crystal, system, method, remark, result
clean TiN(100) surface, "reaction [CH3O3S]* + Ru(EtCp)2 → EtCp* + [CH3O3S]Ru(EtCp)* (Ru(EtCp)2 = bis(ethylcyclopentadienyl)ruthenium) at a full inhibitor layer of methanesulfonic acid (bound by MeSO3H → CH3SO3* + ½ H2; 5.6 per nm²), less one molecule per cell,, supercell area 1.78 nm², p_gas = 10 Pa", transition-state theory on rev-vdW-DF2//r2SCAN+rVV10, "not checked against measurements; a lower path may exist; from a constrained structure, not a true saddle; the final products' energy is unknown; with estimated vibrations", "log10 of the net rate per site in s⁻¹, ignoring competing reactions (150 °C) -80.4; log10 of the net rate per site in s⁻¹, ignoring competing reactions (250 °C) -65.2; log10 of the net rate per site in s⁻¹, ignoring competing reactions (350 °C) -54.9"
amorphous HfO2 with 6.7×10¹⁴ OH/cm², "ZrCl4 adsorbed on a full inhibitor layer of aniline (bound by aniline + OH* → C6H6N* + H2O; 4.2 per nm²), 1.19 nm² surface unit cell", transition-state theory on optB88-vdW//r2SCAN+rVV10, not checked against measurements; one patch of a glass that a learned potential made; with estimated vibrations, Arrhenius activation energy of molecular desorption (250 °C) 0.70 eV; log10 of the rate constant of molecular desorption in s⁻¹ (150 °C) 10.5; log10 of the rate constant of molecular desorption in s⁻¹ (250 °C) 12.1
amorphous SiO2 with 4.1×10¹⁴ OH/cm², "reaction O-H* + Mo(MeCp)(CO)2(NO) → O-Mo(CO)2(NO)* + MeCpH (Mo(MeCp)(CO)2(NO) = dicarbonyl(methylcyclopentadienyl)(nitrosyl)molybdenum) at a full inhibitor layer of (dimethylamino)trimethylsilane (bound by SiMe3(NMe2) + H* → SiC3H9* + C2H7N; 2.8 per nm²), 1.45 nm² surface unit cell", r2SCAN+rVV10, "not checked against measurements; a higher saddle may lie on the way; a structure isn't fully relaxed; from a constrained structure, not a true saddle; one patch of a glass that a learned potential made; the slab has a lower form", "transition-state energy (relative to the separated reactants) 3.01 eV; activation barrier (from the adsorbed state) 3.58 eV; shift of the transition-state energy by the inhibitor (inhibited less uninhibited surface, each at its best site) 2.39 eV"